Within r2SCAN+U, Ba<sub>2</sub>Co(PO<sub>4</sub>)<sub>2</sub> in No. 14 is found to have a ΔE<sub>f</sub> of -2.84 eV per atom.
YbAuSn in P-6m2 was studied in r2SCAN+rVV10, where its net magnetization equals 0.00 μB per atom.
Within r2SCAN meta-GGA, Bi<sub>5</sub>CoFe<sub>4</sub>O<sub>15</sub> in No. 161 is found to have a ΔE<sub>f</sub> of -1.42 eV per atom.
CsAs<sub>3</sub>O<sub>8</sub> in No. 15 was studied in HSE06 hybrid DFT, where its theoretical E<sub>g</sub> equals 4.70 eV.
Within r2SCAN meta-GGA, Ti2NbC2 in C2/m is found to have a net magnetization of 0.00 μB per atom.
Within r2SCANh, TlCa<sub>12</sub>Bi<sub>7</sub>Ge<sub>12</sub>O<sub>48</sub> in No. 148 is found to have a net magnetization of 0.00 μB per atom.
Hg<sub>2</sub>Tl<sub>7</sub> in No. 164 was studied in r2SCAN+rVV10, where its ΔE<sub>f</sub> equals 0.00 eV per atom.
Bi<sub>2</sub>TeS<sub>2</sub> in No. 160 was studied in rev-vdW-DF2, where its net magnetization equals 0.00 μB per atom.